Calculated properties

We ran r²SCAN on Be2GeSiN4 (Pc) and found that its largest principal value of the r2SCAN BTE lattice thermal conductivity tensor at 300 K is 77.21 W/(m·K).
We ran HSE06 with spin-orbit coupling where it matters, at 300 K on CsRbKSb (F-43m, cubic) and found that its hole density-of-states effective mass (HSE06) is 5.18 m_e.
We ran r²SCAN on Mo2Al2GeSi (P4mm, tetragonal) and found that its magnetization M is 0.0 μ_B/atom.
When Mg2GaSbN4 (Pc) is calculated with r²SCAN, the crystal density is 4.77 g/cc, the decomposition energy (negative if stable) is -13 meV atom⁻¹ and the E_coh per atom is 4.07 eV atom⁻¹.
When Sc4Mo5C9 (P-6m2) is calculated with r²SCAN, the magnetization M is 0.0 μ_B/atom.
We ran HSE on CdSn2I6 (C2/m, monoclinic) and found that its computed smallest direct gap is 2.71 eV.
We ran HSE06+D3 on K8ZnTe2Se4 (I-4, tetragonal) and found that its computed E_g is 0.9 eV.
We ran GGA-PBEsol on Li3SnTe (P4/nmm, tetragonal) (wavelength: 555, thickness: 200) and found that its CIELAB yellow-blue coordinate b* is 12, its C*_ab is 19, its solar absorptivity of a planar surface is 50 %, its light transmittance τ_v of a layer of thickness 200 nm under daylight illumination is 1 %, its width of the energy window where the principal components of Re ε differ in sign is 0.94 eV and its reflectance difference between polarizations at 555 nm is 1 points.
We ran r²SCAN on Li2RhH3 (Cmmm, orthorhombic) and found that its shear modulus G is 58 GPa and its Young modulus is 144 GPa.
We ran Boltzmann equation in r2SCAN on K3LiGeO4 (P2_1/c, monoclinic) (temperature: 300) and found that its mean relative phonon linewidth at 300 K (BTE, r2SCAN) is 5.40 % and its proportion of κ_L due to wave-like phonon tunnelling at 300 K (Boltzmann equation, r2SCAN) is 51.00 %.
We ran r²SCAN on KGa5N5H (P3m1) (temperature: 300) and found that its c-axis lattice thermal conductivity at 300 K from the Boltzmann transport equation with r2SCAN is 8.63 W/(m·K).
We ran r²SCAN on LiTl2GaF6 (100) (Fm-3m, cubic) and found that its γ_surf is 0.3 J/m^2.
We ran r2SCAN+rVV10 on LiCuAsP3 (Pc, monoclinic) and found that its magnetization M is 0.0 μ_B/atom.
We ran r2SCAN+U on CsCuO (Cmcm, orthorhombic) (temperature: 300) and found that its κ_ph ∥ c (300 K, BTE, r2SCAN with Hubbard U) is 2.21 W/(m·K).
We ran HSE on BaCa2MgCd5AsP5 (P3m1, trigonal) and found that its computed E_g is 1.5 eV.
We ran r²SCAN on Lu3GaSe2 (I4/mmm, tetragonal) and found that its cell volume per atom is 23 A^3/atom.
When NaLi2Al3(N3)3N3 (Pmn2_1, orthorhombic) is calculated with r2SCAN+rVV10, the computed E_g is 3.0 eV.
We ran HSE on BiFeO3 (Cc) and found that its largest atom-resolved magnetic moment is 3.79 μ_B, its saturation magnetic polarisation J_s is 0.00 T and its energy by which FM order is favored over the best competing order is -137 meV per magnetic atom. As measured, BiFeO3 (R3c) has an ordered moment of 3.75 μB (for Fe) and a saturation magnetisation of 0.0146 T (nanostructure, 300 K, weak ferromagnetism, nanocrystalline film, from hysteresis loop).
We ran HSE on hafnium molybdate (C2/m, monoclinic) and found that its computed smallest direct gap is 4.50 eV.
When CaSn2Te3 (P-3m1, trigonal) is calculated with r2SCAN+rVV10, the formation enthalpy is -0.8 eV atom⁻¹.
When AgHg2GaTe4 (Pmn21) is calculated with r2SCAN+rVV10, the cell volume per atom is 32 A^3/atom.
We ran PBEsol, from the Fermi surface on TiPd3 (P6_3/mmc, hexagonal) and found that its ⟨ω_p⟩ is 2.57 eV.
We ran r²SCAN on KMgB4 (P6/mmm) (spin-orbit: if heavy) and found that its Allen-Dynes logarithmic average frequency ω_ln (r2SCAN, any SOC correction included) is 54.5 meV, its intrinsic London penetration depth from r²SCAN, with any correction for spin-orbit coupling is 49 nm, its coherence length ξ of the defect-free superconductor from r2SCAN, with any correction for spin-orbit interaction is 23 nm, its relative width of the superconducting gap distribution on the Fermi surface in r2SCAN, with any spin-orbit coupling correction is 168 % and its product λ⟨ω²⟩ of EPC constant and mean square phonon frequency in r2SCAN, with any SOC correction is 2859 meV².
We ran r²SCAN on Lu6IrO12 (R-3, rhombohedral) and found that its incompressibility is 164 GPa.